{"formula": "Cd2Ge2P3As", "sg": "C2", "xc": "HSE", "mass density [g/cc]": 4.827, "mean NN distance [angstrom]": 2.404, "a-axis lattice constant [angstrom]": 12.36, "b-axis length [angstrom]": 5.795, "lattice parameter c [angstrom]": 5.835, "β (conventional cell) [°]": 117.7}
{"formula": "indium hafnium tin oxide In4Hf2SnO12", "sg": "P1", "xc": "r²SCAN", "mass density [g/cc]": 8.036, "mean NN distance [angstrom]": 2.077, "a-axis lattice constant [angstrom]": 6.196, "b-axis length [angstrom]": 6.256, "lattice parameter c [angstrom]": 6.298, "mean separation ⟨d⟩ between tin and its 6 closest neighbors [angstrom]": 2.102}